First-principles data

DFT (r2SCAN) predicts that InAlPAs in R3m (+0.5% biaxial strain in the (0001) plane) has an average volume per atom of 24.4 Å³/atom. DFT (r2SCAN) gives TaPd5 in No. 65 an average volume per atom of 15.2 Å³/atom. SCAN+rVV10 gives Hf3PbO8 in No. 71 an average volume per atom of 12.7 Å³/atom. hybrid DFT (HSE06) predicts that Cu3Ag in No. 65 has an average volume per atom of 13.6 Å³/atom.